CrScBa2N4 (space group P-1) was studied in DFT (r2SCAN) (remark: the magnetic order is undecided), where its magnetic moment equals 0.02 μB/atom.
Within DFT (r2SCAN), ordered Mg0.25Zn0.75O (space group I-42m) is found to have a density of 5.01 g/cm³, an energy above competing phases of 37 meV/atom and a cohesive energy of 4.12 eV/atom.
Al2Ni (space group P-62m) was studied in DFT (r2SCAN), where its formation energy equals -0.44 eV/atom.
MnTiSi (space group P-62m) (double counting: fixed, bands: pbesol, kelvin: 600) was studied in PBEsol+DMFT at 600 K with a fixed double counting, paramagnetic, where its paramagnet's gap by DMFT equals 0.0 eV, its mass enhancement by DMFT equals 2.50, its electronic heat capacity coefficient γ by DMFT, per formula unit equals 18.0 mJ/(mol K²), its lasting local moment by DMFT equals 1.38 μB and its instantaneous local moment by DMFT equals 2.39 μB.
CoBiBa2O5 (space group P1) was studied in r²SCAN+U, where its volume equals 16.7 Å³/atom.
Within DFT (r2SCAN), ThBC (space group P4122) is found to have a formation energy of -0.58 eV/atom.
Cr5B4 (space group Immm) was studied in DFT (r2SCAN), where its magnetic moment equals 0.04 μB/atom.
Ge5Te3 (space group R-3m) was studied in r²SCAN+rVV10, where its volume equals 23.8 Å³/atom.
Within DFT-PBEsol, CuFeLuGe2 (space group I-4m2) is found to have a density of 9.32 g/cm³, an energy above competing phases of 94 meV/atom and a states at Fermi level of 0.54 per eV per atom.
Within r²SCAN+rVV10, TiK3Te3 (space group Cmce) is found to have a magnetic moment of 0.00 μB/atom.
Within DFT (r2SCAN), In2MgSiN4 (space group Pc) is found to have a density of 5.45 g/cm³, an energy above competing phases of 28 meV/atom and a cohesive energy of 4.50 eV/atom.
Cr3NaK2H12 (space group C2/c) (transition: Néel) was studied in HSE06 fit to orders, where its Curie-Weiss temperature by the fit to orders in HSE06 equals -507 K.
GaAg3SiO5 (space group P1) was studied in DFT (r2SCAN), where its magnetic moment equals 0.00 μB/atom.
Ge2S4F (space group P21/c) was studied in DFT (r2SCAN), where its formation energy equals -0.74 eV/atom.
CaY2Te4 (space group Fd-3m) was studied in hybrid DFT (HSE06), where its theoretical band gap equals 2.32 eV.
Within PET-MAD, harmonic, on a structure that the potential relaxed and DFT didn't, Ni3NbP3 (space group Amm2) is found to have a lowest optical phonon at Γ (negative if imaginary) by a learned potential of 24 cm⁻¹, a highest phonon at Γ without the LO shift by a learned potential of 425 cm⁻¹, a lowest phonon among the waves that double the cell (negative if imaginary) by a learned potential of 11 cm⁻¹, a most imaginary phonon (negative, or 0 if there is none) by a learned potential of 0 cm⁻¹, a top of the phonon spectrum by a learned potential of 452 cm⁻¹ and a mean phonon frequency by a learned potential of 235 cm⁻¹.